FrLiHgS₂ in I-4m2, tetragonal; hybrid DFT (HSE06); computed band gap: 2.06 eV